Calculated properties

crystal & method & remark & result \\
\hline
Fm-3m ZrO2(111) on Fm-3m PbS(100) & r²SCAN+rVV10 & - & work per unit area to separate the interface into two free surfaces 0.52 J/m^2; shortest interatomic distance across the interface 2.61 Å; interfacial dipole 0.71 eV \\
cubic ZnS(110) grown on RbLuS2(0001) & r²SCAN+rVV10 & - & work per unit area to separate the interface into two free surfaces 0.18 J/m^2; shortest interatomic distance across the interface 3.58 Å; interfacial dipole 1.66 eV \\
TiO2(100) (P42/mnm) grown on PbZrO3(011) & r²SCAN+rVV10 & - & work per unit area to separate the interface into two free surfaces 1.00 J/m^2; shortest interatomic distance across the interface 1.75 Å; interfacial dipole 0.90 eV \\
ScAl3(111) grown on NbTe2(20-1) & r²SCAN+rVV10 & - & work per unit area to separate the interface into two free surfaces 0.86 J/m^2; shortest interatomic distance across the interface 2.77 Å; contact potential difference Φ(ScAl3) − Φ(NbTe2) -0.61 eV \\
I4/mmm VNi3(112) on P-1 Te3SeO8(001) & r²SCAN+rVV10 & this method failed a lab check: work of separation & work per unit area to separate the interface into two free surfaces 2.48 J/m^2 \\
Li(110) on Sr-ended SrHfO3(010) (orthorhombic perovskite structure) & r²SCAN+rVV10 & this method failed a lab check: a work of adhesion's change between two substrates & reversible work per unit area to separate the interface into two free surfaces 0.97 J/m^2; min(W_sep, 2γ_metal) 0.97 J/m^2; equilibrium contact angle 40 deg \\
TiAl(101) deposited on LiCl(110) & r²SCAN+rVV10 & this method failed a lab check: a work of adhesion's change between two substrates & reversible work per unit area to separate the interface into two free surfaces 0.90 J/m^2; min(W_sep, 2γ_metal) 0.90 J/m^2; equilibrium contact angle 124 deg \\
BeSiN2(120) grown on InS(010) & r²SCAN+rVV10 & - & work per unit area to separate the interface into two free surfaces 1.98 J/m^2; shortest interatomic distance across the interface 2.15 Å; interfacial dipole -1.13 eV \\